GGA-PBEsol predicts that Pt8NiAg (P2/m) has a DOS within ~0.4 eV of E_F of 1.368 states/eV per atom, a spin polarisation of the electronic states near the Fermi level of -11.22 %, a Hill-averaged shear modulus G_H of 73.52 GPa, a VRH-averaged elastic modulus E of 201.5 GPa, a highest phonon frequency at q = 0 for the cell used in the calculation of 227.2 cm⁻¹ and a max. atomic spin moment m_s of 0.681 μB.
GGA-PBEsol gives orthorhombic Al₉Nb₂Ti (Fmmm, orthorhombic) (at 10 GPa) a DOS within ~0.4 eV of E_F of 0.271 states/eV per atom.
GGA-PBEsol gives trigonal Al₂C₄Mo₃Nb₃ (P3m1, trigonal) a DOS within ~0.4 eV of E_F of 0.562 states/eV per atom, a Hill-averaged shear modulus G_H of 124.7 GPa, a VRH-averaged elastic modulus E of 315.1 GPa, a C11 of 373.8 GPa, a C12 of 153.9 GPa and a C13 of 143.9 GPa.
vdW-DF3-opt2 gives monoclinic arsenic monoselenide (AsSe) (C2/m, monoclinic) (on the lattice of AuSe) a DOS within ~0.4 eV of E_F of 0.553 states/eV per atom.
LDA gives trigonal Ba₂Ni₃ (P3̄m1, trigonal) a DOS within ~0.4 eV of E_F of 1.054 states/eV per atom.
BEEF-vdW predicts that B2Al4N5P (P3m1) has a DOS within ~0.4 eV of E_F of 0.080 states/eV per atom.
LDA gives hexagonal Fe₃GaZn₂ (P6/mmm, hexagonal) (remark: not the ground state) a DOS within ~0.4 eV of E_F of 1.130 states/eV per atom and a max. atomic spin moment m_s of 1.981 μB.
LDA gives tetragonal Co₄Ni (I4/m, tetragonal) a DOS within ~0.4 eV of E_F of 1.274 states/eV per atom, a spin polarisation of the electronic states near the Fermi level of -51.44 % and a max. atomic spin moment m_s of 1.569 μB.
optB88-vdW gives Sc2NbVSi2 (P-4m2) a DOS within ~0.4 eV of E_F of 0.818 states/eV per atom and a spin polarisation of the electronic states near the Fermi level of 1.08 %.
GGA-PBEsol predicts that Ga2AlN2P (P3m1) has a DOS within ~0.4 eV of E_F of 0.073 states/eV per atom, a Hill-averaged shear modulus G_H of 67.76 GPa, a VRH-averaged elastic modulus E of 174.2 GPa, a C11 of 225.8 GPa, a C12 of 90.44 GPa and a C13 of 81.68 GPa.
HSE predicts that hexagonal BaSn₂ (P6₃/mmc, hexagonal) has a DOS within ~0.4 eV of E_F of 0.242 states/eV per atom.
optB86b-vdW predicts that tetragonal HfIn₂Li₂Zn (I4mm, tetragonal) has a DOS within ~0.4 eV of E_F of 0.374 states/eV per atom.
LDA gives orthorhombic BaGaInMg₂ (Fmm2, orthorhombic) a DOS within ~0.4 eV of E_F of 0.551 states/eV per atom.
MS0 gives tetragonal Mn₂Nb₃Pd (P4/mmm, tetragonal) a DOS within ~0.4 eV of E_F of 0.574 states/eV per atom.
SOGGA predicts that Ca6MgCd3In2 (I4mm) has a DOS within ~0.4 eV of E_F of 0.588 states/eV per atom.
r²SCAN gives monoclinic AgAuBaGeSn (C2, monoclinic) a DOS within ~0.4 eV of E_F of 0.377 states/eV per atom and a highest phonon frequency at q = 0 for the cell used in the calculation of 167.6 cm⁻¹.
optB88-vdW predicts that tetragonal TeV₂ (P4/nmm, tetragonal) has a DOS within ~0.4 eV of E_F of 0.847 states/eV per atom.
HSEsol predicts that tetragonal AlFe₆GaSi₄ (I4/mmm, tetragonal) (+1.5% uniaxial strain along [001]) has a DOS within ~0.4 eV of E_F of 0.187 states/eV per atom, an E(ε) − E(0) of 3.015 meV per atom and an applied uniaxial stress (σ > 0 for tension) of 6.205 GPa.
GGA-PBEsol gives orthorhombic CdPbSe₂SnTe (Imm2, orthorhombic) (remark: doubtful: it relaxed to a cell whose proportions differ from the given one's by over 8%) a DOS within ~0.4 eV of E_F of 0.139 states/eV per atom, a highest phonon frequency at q = 0 for the cell used in the calculation of 141.8 cm⁻¹ and a mixing energy relative to Pb₂SnSe₂Te and Cd₂SnSe₂Te in the Immm structure of 11.60 meV per atom.
r²SCAN predicts that rhombohedral FeNi₂Te₃ (R3̄c, rhombohedral) has a DOS within ~0.4 eV of E_F of 0.761 states/eV per atom, a spin polarisation of the electronic states near the Fermi level of -17.55 %, a highest phonon frequency at q = 0 for the cell used in the calculation of 183.2 cm⁻¹, a max. atomic spin moment m_s of 2.980 μB and a mixing energy relative to FeTe and NiTe in the P63/mmc structure of 15.79 meV per atom.
HSE predicts that monoclinic C₄TaTi₂V₃ (C2, monoclinic) has a DOS within ~0.4 eV of E_F of 0.309 states/eV per atom, a highest phonon frequency at q = 0 for the cell used in the calculation of 796.2 cm⁻¹ and a mixing energy relative to TiTa₂C₂ and TiV₂C₂ in the Immm structure of 23.19 meV per atom.
HSE03 gives SnTe (P63/mmc) a DOS within ~0.4 eV of E_F of 0.175 states/eV per atom.
MS0 predicts that trigonal AlCd (P3̄m1, trigonal) (4 + 4 superlattice) has a DOS within ~0.4 eV of E_F of 0.362 states/eV per atom.
r²SCAN gives rhombohedral Bi₄Ga₇P₂Sb (R3m, rhombohedral) a DOS within ~0.4 eV of E_F of 0.080 states/eV per atom.
GGA-PBEsol gives Zr2TiO (C2/c) a DOS within ~0.4 eV of E_F of 0.708 states/eV per atom, a Hill-averaged shear modulus G_H of 33.34 GPa, a VRH-averaged elastic modulus E of 92.87 GPa, a highest phonon frequency at q = 0 for the cell used in the calculation of 491.1 cm⁻¹, a mixing energy relative to Zr₃O and Ti₃O in the R3̄c structure of 40.64 meV per atom and a Poisson's ratio (Voigt–Reuss–Hill average) of 0.393.
GGA-PBEsol gives tetragonal Bi₂In₄SbSe (I4̄2m, tetragonal) a DOS within ~0.4 eV of E_F of 0.279 states/eV per atom, a Hill-averaged shear modulus G_H of 9.77 GPa, a VRH-averaged elastic modulus E of 26.92 GPa, a C11 of 48.32 GPa, a C12 of 32.26 GPa and a C13 of 31.14 GPa.
r²SCAN gives WV2 (I41/amd) a DOS within ~0.4 eV of E_F of 0.589 states/eV per atom.
PBEsol+SOC gives orthorhombic AsFe₄P (Imma, orthorhombic) (remark: not the ground state) a DOS within ~0.4 eV of E_F of 1.026 states/eV per atom, a max. atomic spin moment m_s of 1.828 μB and a largest single-atom μ_orb (magnitude) of 0.060 μB.
r²SCAN predicts that orthorhombic AsCu₃S₂Se₂ (Cmm2, orthorhombic) has a DOS within ~0.4 eV of E_F of 0.406 states/eV per atom, a highest phonon frequency at q = 0 for the cell used in the calculation of 313.1 cm⁻¹ and a mixing energy relative to Cu₃AsS₄ and Cu₃AsSe₄ in the P4̄3m structure of 6.895 meV per atom.
r²SCAN predicts that rhombohedral Al₃CuNbTi (R3m, rhombohedral) has a DOS within ~0.4 eV of E_F of 0.598 states/eV per atom, a highest phonon frequency at q = 0 for the cell used in the calculation of 546.1 cm⁻¹ and a mixing energy relative to Nb₂CuAl₃ and Ti₂CuAl₃ in the R3̄m structure of 13.55 meV per atom.
AM05 predicts that MnNi5 (P2/m) has a DOS within ~0.4 eV of E_F of 1.389 states/eV per atom, a spin polarisation of the electronic states near the Fermi level of -17.66 % and a max. atomic spin moment m_s of 3.017 μB.
optB86b-vdW predicts that trigonal Nb₄S₃Se₅ (P3m1, trigonal) (-2.4% uniaxial strain along [1-100]) has a DOS within ~0.4 eV of E_F of 0.729 states/eV per atom.